{"compound": "ferroelectric orthorhombic HfO2", "system": "(Sr_Hf + V_O) complex, charge +1, spin 1/2, on the O site with 3 Hf at a mean 2.10 Å, about C1 symmetry, nucleus: O with 3 Hf at 2.12 to 2.16 Å and 1 Sr at 2.72 Å, 2.66 Å from the atom with the most spin", "method": "r²SCAN on HSE06 geometries", "remark": "this charge is never the stable one; the electron may be partly the host's own; in a test radical the isotropic part was over 25% off the all-electron value", "isotropic ¹⁷O hyperfine coupling a [MHz]": -7.39, "axial ¹⁷O hyperfine coupling b (A∥ = a + 2b) [MHz]": -4.58}